Simulation summary

formula; symmetry; functional; magnetic moment [μB/atom]
Ru₂PbO₆; No. 162; r²SCAN; 0.00
Ni₂Co₇; No. 162; r²SCAN; 1.58